According to r²SCAN, Zr2TiN3 [Immm] has a mass density of 6.68 g/cc, a decomposition energy (negative if stable) of 64 meV/atom, an E<sub>coh</sub> of 6.95 eV atom⁻¹ and a density of states at the Fermi level of 0.38 per eV per atom.
At the r²SCAN level, trigonal BaMg<sub>2</sub>O<sub>3</sub> [P-3m1] shows a mass density of 5.11 g/cc, a decomposition energy (negative if stable) of 339 meV/atom and an E<sub>coh</sub> of 4.90 eV atom⁻¹.
At the PBEsol level, tetragonal Sr<sub>2</sub>Nb<sub>8</sub>O<sub>11</sub> [I4/mmm] shows a mass density of 6.64 g/cc and a density of states at the Fermi level of 0.40 per eV per atom.
At the r²SCAN level, MoMnB₂ [Amm2] shows a mass density of 7.49 g/cc, a decomposition energy (negative if stable) of 8 meV/atom, an E<sub>coh</sub> of 5.80 eV atom⁻¹ and a density of states at the Fermi level of 0.22 per eV per atom.
At the r2SCAN+rVV10 level, Hg2CdTe2S [P3m1] shows a mass density of 7.07 g/cc, a decomposition energy (negative if stable) of 67 meV/atom and an E<sub>coh</sub> of 2.12 eV atom⁻¹.
According to r2SCAN+rVV10, rhombohedral Ge<sub>3</sub>Te<sub>4</sub> [R-3m] has a mass density of 6.34 g/cc, a decomposition energy (negative if stable) of 29 meV/atom, an E<sub>coh</sub> of 3.20 eV atom⁻¹ and a density of states at the Fermi level of 0.61 per eV per atom.
At the r²SCAN level, monoclinic Ta<sub>6</sub>NbW<sub>3</sub> [P2<sub>1</sub>/m] shows a mass density of 16.62 g/cc, a decomposition energy (negative if stable) of 16 meV/atom, an E<sub>coh</sub> of 7.86 eV atom⁻¹ and a density of states at the Fermi level of 0.95 per eV per atom.
According to PBEsol, Ti63Fe [Fmm2] has a mass density of 4.80 g/cc, a decomposition energy (negative if stable) of 34 meV/atom and a density of states at the Fermi level of 0.95 per eV per atom.
In the lab, AgF (Fm-3m) shows a density of 7.076 g/cm³ (293 K) and a cohesive energy of 571 kJ/mol, or 2.96 eV per atom (heats of formation). According to r2SCAN+rVV10, rocksalt AgF has a mass density of 7.22 g/cc, a decomposition energy (negative if stable) of 29 meV/atom, an E<sub>coh</sub> of 3.15 eV atom⁻¹ and a density of states at the Fermi level of 0.09 per eV per atom.
According to r2SCAN+U, Cr₈Hf₇RuF₄₈ [P1̄] has a mass density of 4.76 g/cc, a decomposition energy (negative if stable) of 114 meV/atom and a density of states at the Fermi level of 0.24 per eV per atom.
At the r2SCAN+rVV10 level, orthorhombic ScTi [Pbcm] shows a mass density of 3.62 g/cc, a decomposition energy (negative if stable) of 51 meV/atom, an E<sub>coh</sub> of 4.51 eV atom⁻¹ and a density of states at the Fermi level of 0.30 per eV per atom.
At the r²SCAN level, YSc3O6 [Ia-3] shows a mass density of 4.21 g/cc, a decomposition energy (negative if stable) of 33 meV/atom and an E<sub>coh</sub> of 7.15 eV atom⁻¹.
At the r²SCAN level, L21 Ni<sub>2</sub>TiGa shows a mass density of 7.87 g/cc, a decomposition energy (negative if stable) of -40 meV/atom, an E<sub>coh</sub> of 4.75 eV atom⁻¹ and a density of states at the Fermi level of 0.84 per eV per atom.
According to r2SCAN+U, orthorhombic perovskite DyCoO<sub>3</sub> has a mass density of 8.77 g/cc.
At the HSE06 level, trigonal AgFe<sub>8</sub>Ga<sub>7</sub>Te<sub>8</sub>O<sub>48</sub> [P312] shows a mass density of 6.16 g/cc and a decomposition energy (negative if stable) of 100 meV/atom.
Experiment gives Tl3AsSe3 (R3m) a density of 7.83 g/cm³. According to r²SCAN, Tl3AsSe3 [R3m] has a mass density of 7.28 g/cc, a decomposition energy (negative if stable) of 7 meV/atom and an E<sub>coh</sub> of 2.77 eV atom⁻¹.